First-principles data

Formula & System & Theory & Remark & Result \\
\hline
electron-induced fragmentation of Mg(OH)(acac) vapor into Mg(OH)⁺ + acac + 2 e⁻ & acac: acetylacetonato & CCSD(T)//ωB97X-D3(BJ) & not checked against measurements & thermochemical threshold energy at 0 K 12.61 eV \\
amorphous HfO2 film on amorphous InGa3Zn2O8 & O atom (bonded to 3 Hf at 2.05 to 2.30 Å; 2.6 Å from the defect's centre; 1.7 Å into the amorphous HfO2 from the interface) at an O vacancy (charge +2; 1.1 Å into the amorphous HfO2 from the interface) in a stack & HSE06 ΔSCF & atoms' shifts narrowly missed their lab check; one small model of the interface; includes a wider rearrangement of the stack & core-level O 1s binding-energy shift (relative to the same atom without the defect) 0.68 eV \\